DFT results

Q: What does TM give for Ca8BiSbTe4Br2 [C222]?
A: The conduction-band effective mass is 0.33 m_0.